Simulation summary

amorphous Ga2O3, O atom (bonded to 4 Ga; 2.77 Å from the defect) at an O vacancy holding one H (charge -1; as H on metal; the missing O was bonded to 3 Ga; nearest metals Ga at 1.6 Å, Ga at 1.6 Å, Ga at 2.1 Å, Ga at 3.3 Å and Ga at 3.4 Å) | HSE06 on r2SCAN geometries (remark: such values missed their lab check; a learned potential made the glass; metals trap two of the electrons, and in HSE06 such forms are almost never as stable as charge +1) | nuclear quadrupole coupling constant C_Q of ¹⁷O -3.19 MHz
the reaction CH3CH2CH2* → CH3CHCH2* + H* on Si-terminated hexagonal MoSi2(10-11) | harmonic transition-state theory on r2SCAN+rVV10//rev-vdW-DF2 (remark: the same calculation in rev-vdW-DF2 missed its lab check on barriers; the surface itself rearranges; the barrier may be too low, as DFT didn't follow the whole path) | lg(k_fwd/s⁻¹) at 200 °C 0.0 | lg(k_fwd/s⁻¹) at 300 °C 2.2 | lg(k_fwd/s⁻¹) at 400 °C 3.7 | log10 of the reverse rate constant in s⁻¹ at 300 °C, per site at unit coverages -0.6
amorphous In-Zn oxide (In:Zn = 1:3), O atom (bonded to 2 In and 2 Zn at 1.93 to 2.22 Å), defect-free, quenched sample 3 | r2SCAN meta-GGA (remark: such values missed their lab check; a learned potential made the glass; the sign means little, as η is near 1) | nuclear quadrupole coupling constant C_Q of ¹⁷O 2.48 MHz | η (EFG) 0.92
*SiF3CH3 → *SiF2CH3 + *F on TaSi2(10-12) (Si-terminated) | rev-vdW-DF2 (remark: this method missed its lab check) | activation barrier relative to the adsorbed reactant 0.85 eV | saddle-point energy with respect to the gaseous reactant 0.54 eV
pristine TiN (100) facet, C atom (bonded to 3 H and O; one of 4 alike) of intact adsorbed Hf(OMe)4, surface concentration Γ = 0.86 nm⁻² | RPBE ΔSCF on r2SCAN+rVV10 geometries (remark: not checked against measurements) | core-level C 1s binding-energy shift (relative to C bonded to 3 H and O in gaseous Hf(OMe)4, after adding the adsorbate-free surface's work function) -2.09 eV
the gas-phase dissociative electron attachment e⁻ + WSCl2 → WSCl⁻ + Cl | B2GP-PLYP-D3(BJ)//ωB97X-D3(BJ) (remark: not checked against measurements; a ground state's spin is unsure) | thermodynamic threshold energy at 0 K 2.53 eV
adsorbed CH3NCH2 on ε-TaN(10-11) (N termination) | optB88-vdW//rev-vdW-DF2 (remark: the same calculation in rev-vdW-DF2 missed its lab check on binding energies) | harmonic Gibbs free energy of adsorption at 10 Pa and 200 °C -1.90 eV | harmonic Gibbs free energy of adsorption at 10 Pa and 300 °C -1.62 eV | harmonic Gibbs free energy of adsorption at 10 Pa and 400 °C -1.35 eV
the aqueous conversion of [Ag(C3H2O4)(H2O)2]⁻ (roughly seesaw, singlet, ligand bound by 2 carboxyl O) to [Ag(C3H2O4)(H2O)]⁻ (trigonal planar, singlet, ligand bound by 2 carboxyl O), balanced by liquid water; ligand, in any protonation state: malonate | LC-ωPBE-D3(BJ)/SMD//B3LYP-D4 with no outer waters (remark: not checked against measurements) | standard free energy change ΔG° at 25 °C -7.7 kJ mol⁻¹